1. AuPdMg3 (Cmcm), (010) surface, 7.9 Å film: HSE06 hybrid DFT (remark: doubtful) average DOS within approximately ±0.2 eV of the Fermi level 0.310 states/eV per atom